Calculated properties

A Cl atom (in Cl3Hf; bonded to Hf) of the adsorbed product of the step HfCl4 → HfCl3* + Cl* on bare (0001) surface of α-Al₂O₃ (adsorbed at a surface density of 0.73 × 10¹⁴ per cm²) was studied in PBEsol ΔSCF on r2SCAN+rVV10 geometries (remark: not checked against measurements; the product may have lower forms), where its ΔBE(Cl 2p3/2) vs. Cl bonded to Hf in HfCl₄(g) equals -2.64 eV.
A Cl atom (bonded to 3 Ru of the surface) of reacted HCl (split into Cl (on Ru) and H (on Ru)) on bare Ru(0001) (coverage 0.99 per nm²) was studied in r2SCAN ΔSCF on r2SCAN+rVV10 geometries (remark: not checked against measurements; other products may be lower), where its Cl 2p3/2 core-electron binding energy shift (ΔCEBE) relative to Cl bound to H in an isolated HCl molecule once the adsorbate-free substrate's work function is added equals -3.48 eV, its initial-state contribution to the Cl 2p3/2 core-level shift relative to Cl bonded to H in gas-phase HCl, with the work function of the adsorbate-free surface added equals 1.02 eV and its core-hole screening part of the Cl 2p3/2 CLS relative to Cl bonded to H in an isolated HCl molecule, with the pre-adsorption surface work function added to the binding energy equals -4.50 eV.
Within PBEsol ΔSCF on r2SCAN+rVV10 geometries, a Cl atom (bonded to 3 W of the surface; one of 2 alike) of reacted AlCl3 (split into AlCl (on W) and 2 × Cl (on W)) on pristine W(110) (adsorbed at a surface density of 0.88 × 10¹⁴ per cm²) (remark: not checked against measurements; other products may be lower) is found to have a Cl 2p3/2 core-electron binding energy shift (ΔCEBE) relative to Cl bound to Al in an isolated AlCl₃ molecule once the adsorbate-free substrate's work function is added of -1.83 eV.
Within HSE06 ΔSCF on r2SCAN+rVV10 geometries, a Cl atom (bonded to Ga of the surface) of reacted SiH2Cl2 (split into ClH2Si (on Ga and N) and Cl (on Ga)) on bare GaN(10-10) (coverage 1.01 per nm²) (remark: not checked against measurements; other products may be lower) is found to have a ΔBE(Cl 2p3/2) vs. Cl bonded to Si in SiH₂Cl₂(g) of -2.75 eV.